Compound & Space group & Functional & Energy of mixing from CdHg3Se4 and CdHg3S4 in the P-43m structure [meV/atom] \\
\hline
Hg3CdSeS3 & No. 160 & mBEEF & 4.416 \\